Calculated properties

[r2SCAN+U] sarcopside-type Ni3O8P2: square root of the a-axis mean-square displacement of O at 298 K = 0.081 Å, b-axis RMS displacement of O at 298 K = 0.073 Å, square root of the c-axis mean-square displacement (MSD) of O at 298 K = 0.079 Å